When a Cd dopant on a Ge site (Cd_Ge) in rutile GeO2 (charge -1, spin 1/2, about D2h symmetry, nucleus: Ge with 6 O at 1.87 to 1.91 Å, 5.76 Å from the atom with the most spin, mean of 2 alike) is calculated with hybrid DFT (HSE06) (remark: the sign means little, as η is near 1), the ⁷³Ge NQCC (eQV_zz/h) is -19.6 MHz and the η is 0.96.